Simulation summary

Within r2SCAN meta-GGA, NdMo6S8 [R-3] is found to have a ħω_p of 1.43 eV, a r.m.s. Fermi speed of 1.91 ×10⁵ m/s, a λ × ρ_0 of 47.7 ×10⁻¹⁶ Ω m², a smallest principal plasma frequency of 1.08 eV, a maximum Drude plasma frequency of 1.95 eV and a resistivity scaling figure of merit ρλ for the best axis of 24.8 ×10⁻¹⁶ Ω m².

Within r2SCAN meta-GGA, tetragonal CoLa2Ni3P4 [P-4m2] is found to have a ħω_p of 3.28 eV, a r.m.s. Fermi speed of 4.93 ×10⁵ m/s, a λ × ρ_0 of 24.5 ×10⁻¹⁶ Ω m², a smallest principal plasma frequency of 2.45 eV, a maximum Drude plasma frequency of 3.63 eV and a resistivity scaling figure of merit ρλ for the best axis of 20.1 ×10⁻¹⁶ Ω m².

Within r2SCAN meta-GGA, orthorhombic B6Ca3Rh8 [Fmmm] is found to have a ħω_p of 3.32 eV, a r.m.s. Fermi speed of 4.60 ×10⁵ m/s, a λ × ρ_0 of 21.7 ×10⁻¹⁶ Ω m², a smallest principal plasma frequency of 3.19 eV, a maximum Drude plasma frequency of 3.55 eV and a resistivity scaling figure of merit ρλ for the best axis of 19.7 ×10⁻¹⁶ Ω m².

Within r2SCAN meta-GGA, trigonal Al6PdSc2 [P-3m1] is found to have a ħω_p of 4.32 eV, a r.m.s. Fermi speed of 5.25 ×10⁵ m/s, a λ × ρ_0 of 15.1 ×10⁻¹⁶ Ω m², a smallest principal plasma frequency of 4.26 eV, a maximum Drude plasma frequency of 4.34 eV and a resistivity scaling figure of merit ρλ for the best axis of 13.5 ×10⁻¹⁶ Ω m².

Within r2SCAN meta-GGA, Nb3Ru5B2 [P4/mbm] is found to have a ħω_p of 2.72 eV, a r.m.s. Fermi speed of 4.31 ×10⁵ m/s, a λ × ρ_0 of 31.6 ×10⁻¹⁶ Ω m², a smallest principal plasma frequency of 1.26 eV, a maximum Drude plasma frequency of 4.36 eV and a resistivity scaling figure of merit ρλ for the best axis of 13.8 ×10⁻¹⁶ Ω m².

orthorhombic As2IrSr [Cmcm] was studied in r2SCAN meta-GGA, where its ħω_p equals 4.09 eV, its r.m.s. Fermi speed equals 5.87 ×10⁵ m/s, its λ × ρ_0 equals 18.8 ×10⁻¹⁶ Ω m², its smallest principal plasma frequency equals 2.51 eV, its maximum Drude plasma frequency equals 4.92 eV and its resistivity scaling figure of merit ρλ for the best axis equals 13.4 ×10⁻¹⁶ Ω m².

Within r2SCAN meta-GGA, BaCa5Mg4 [P4/mmm] is found to have a ħω_p of 3.83 eV, a r.m.s. Fermi speed of 4.97 ×10⁵ m/s, a λ × ρ_0 of 18.6 ×10⁻¹⁶ Ω m², a smallest principal plasma frequency of 2.65 eV, a maximum Drude plasma frequency of 4.30 eV and a resistivity scaling figure of merit ρλ for the best axis of 15.4 ×10⁻¹⁶ Ω m².

Within r²SCAN+rVV10, orthorhombic Bi2Mg2Zn [Ibam] is found to have a ħω_p of 2.30 eV, a r.m.s. Fermi speed of 5.72 ×10⁵ m/s, a λ × ρ_0 of 57.0 ×10⁻¹⁶ Ω m², a smallest principal plasma frequency of 1.92 eV, a maximum Drude plasma frequency of 2.68 eV and a resistivity scaling figure of merit ρλ for the best axis of 42.8 ×10⁻¹⁶ Ω m².

monoclinic CeCs2Se4Th [P2/m] was studied in r²SCAN+rVV10, where its ħω_p equals 1.54 eV, its r.m.s. Fermi speed equals 2.03 ×10⁵ m/s, its λ × ρ_0 equals 46.1 ×10⁻¹⁶ Ω m², its smallest principal plasma frequency equals 1.10 eV, its maximum Drude plasma frequency equals 1.79 eV and its resistivity scaling figure of merit ρλ for the best axis equals 34.3 ×10⁻¹⁶ Ω m².

monoclinic Au8Ge2Mg [C2/m] was studied in r2SCAN meta-GGA, where its ħω_p equals 5.13 eV, its r.m.s. Fermi speed equals 7.63 ×10⁵ m/s, its λ × ρ_0 equals 15.2 ×10⁻¹⁶ Ω m², its smallest principal plasma frequency equals 4.69 eV, its maximum Drude plasma frequency equals 5.62 eV and its resistivity scaling figure of merit ρλ for the best axis equals 13.0 ×10⁻¹⁶ Ω m².

Within r2SCAN meta-GGA, orthorhombic AlMg2Sc [Cmcm] is found to have a ħω_p of 3.71 eV, a r.m.s. Fermi speed of 4.26 ×10⁵ m/s, a λ × ρ_0 of 17.7 ×10⁻¹⁶ Ω m², a smallest principal plasma frequency of 3.34 eV, a maximum Drude plasma frequency of 4.14 eV and a resistivity scaling figure of merit ρλ for the best axis of 15.5 ×10⁻¹⁶ Ω m².

Within r2SCAN meta-GGA, tetragonal AsRh2SnSr [P4/nmm] is found to have a ħω_p of 3.68 eV, a r.m.s. Fermi speed of 4.04 ×10⁵ m/s, a λ × ρ_0 of 15.6 ×10⁻¹⁶ Ω m², a smallest principal plasma frequency of 2.78 eV, a maximum Drude plasma frequency of 4.05 eV and a resistivity scaling figure of merit ρλ for the best axis of 13.0 ×10⁻¹⁶ Ω m².